Simulation summary

Within RPBE, Na3AgI4 (P-43m) is found to have a m_e* of 0.36 m_0. Within r²SCAN+rVV10, SnBiSbTe4 (R3m) is found to have a m_e* of 0.15 m_0.